Calculated properties

HfNbS4 (P-3m1), +0.8% uniaxial strain along [1-100] by r2SCAN+rVV10 -> average transverse strain -0.155 %
Pt5S8Se2 (P-3m1), ε_[1-100] = +2%, uniaxial by HSE06+D3 -> average transverse strain -1.178 %
PtSSe (P3m1), ε_[11-20] = -1%, uniaxial by r2SCAN+D3(BJ) -> average transverse strain 0.542 %
TaSn2Pt2Se10 (P-3m1), ε_[1-100] = +1.6%, uniaxial by r2SCAN+D3(BJ) -> average transverse strain -0.562 %